Calculated properties

| Formula | Case | Method | Average tantalum–chlorine bond length [Å] | Mean Ta–O(hydroxido) bond length [Å] | Mean bond length ⟨Ta–O$_{w}$⟩ [Å] | Hydrogen-bond number N$_{HB}$ (donor: solute, acceptor: outer waters) | Number of H-bonds accepted by the solute from the outer waters |
|---|---|---|---|---|---|---|---|
| neutral complex [TaCl$_{2}$(OH)$_{3}$(H$_{2}$O)] in water | octahedral, S = 0 | B3LYP-D4/C-PCM with 12 explicit outer waters | 2.498 | 1.899 | 2.199 | 5 | 4 |